Computed values

When randomly distributed W_Ta substitutional defects in Ta₂N (space group P3̄m1) (concentration 18% on the tantalum sublattice, 12.1 per 100 sites overall) is calculated with r2SCAN on PBEsol geometries (remark: a cell changed shape, which a film might not allow), the density of states at the Fermi level is 0.44 states/(eV atom).
We ran transition-state theory on optB88-vdW//r2SCAN+rVV10 on bis(ethylbenzene)molybdenum adsorbed on a full inhibitor layer of (dimethylamino)trimethylsilane (bound by SiMe3(NMe2) → SiC5H14N* + ½ H2; 2.0 per nm²) on clean (110) surface of tungsten (1.48 nm² surface unit cell) (remark: not checked against measurements; a structure isn't fully relaxed; with estimated vibrations) and found that its Ea(molecular desorption, 250 °C) in the Arrhenius rate law is 0.89 eV, its log10 of the rate constant for non-dissociative desorption in s⁻¹ at 150 °C is 7.9, its log10 of the rate constant for non-dissociative desorption in s⁻¹ at 250 °C is 9.9 and its log10 of the rate constant for non-dissociative desorption in s⁻¹ at 350 °C is 11.3.
We ran PBEsol on Nb on Ta's site in Ta (space group Im-3m) (remark: this method missed its lab check) and found that its defect relaxation volume is -0.1 Å3, its strain derivative of the formation energy under tensile biaxial strain in the (110) plane is 2 meV/% and its ∂E_form/∂ε for [100] uniaxial loading with free lateral relaxation, tensile strain positive is 0 meV/%.
When SiHF2 adsorbed on Ni-terminated δ-Ni2Si(100) (axes b < a < c) is calculated with rev-vdW-DF2, the d(Si_ads–Ni_surf), shortest is 2.24 Å, the d(H_ads–Ni_surf), shortest is 1.59 Å, the d_F–Si of the adsorbed species is 1.61 Å and the d_Si–H of the adsorbed species is 1.71 Å.